Calculated properties

the reaction Mo((CH3)3CN)2Cl2(g) + 2 HCHO(g) → Mo(s) + 3/2 CH3C(CH2)CH3(g) + 2 HCN(g) + 2 CO(g) + 3 H2(g) + 2 HCl(g) was studied in optB88-vdW//rev-vdW-DF2 (remark: this method missed its lab check, putting depositions too far uphill), where its ΔE_rxn (electronic) equals 6.86 eV, its reaction free energy ΔG(T = 200 °C, p_i = 1 bar for each gas) equals 0.75 eV, its reaction free energy ΔG(T = 300 °C, p_i = 1 bar for each gas) equals -0.31 eV and its reaction free energy ΔG(T = 400 °C, p_i = 1 bar for each gas) equals -1.38 eV.
Within r2SCAN+rVV10//rev-vdW-DF2, the reaction Ru(CH2CHCH2)2(cod)(g) + 14 O2(g) → Ru(s) + 14 CO2(g) + 11 H2(g) (cod: 1,5-cyclooctadiene) (remark: this method missed its lab check, putting depositions too far uphill) is found to have a ΔE_rxn (electronic) of -53.25 eV, a reaction free energy ΔG(T = 200 °C, p_i = 1 bar for each gas) of -60.71 eV, a reaction free energy ΔG(T = 300 °C, p_i = 1 bar for each gas) of -61.92 eV and a reaction free energy ΔG(T = 400 °C, p_i = 1 bar for each gas) of -63.17 eV.
the reaction Rh(C2H4)2(acac)(g) + 14 HCOOH(g) → Rh(s) + 23 CO(g) + 29/2 H2(g) + 7 H2O(g) (acac: acetylacetonate) was studied in r2SCAN+rVV10//rev-vdW-DF2 (remark: this method missed its lab check, putting depositions too far uphill), where its ΔE_rxn (electronic) equals 27.93 eV, its reaction free energy ΔG(T = 200 °C, p_i = 1 bar for each gas) equals 3.92 eV, its reaction free energy ΔG(T = 300 °C, p_i = 1 bar for each gas) equals -0.20 eV and its reaction free energy ΔG(T = 400 °C, p_i = 1 bar for each gas) equals -4.33 eV.